First-principles data

* F diffusion along the coincidence interface of Rh(111) with bcc Ta(110), near-coincidence match 6:5, rotated through 19.5°, Ta layer strained in plane by -0.4% and -2.4%: DFT-PBEsol (remark: the same calculation in r2SCAN missed its lab check; an idealized interface; the defect probably lies lower away from the interface) relative stability of the F interstitial (energy above the lowest-energy F state there) 0.51 eV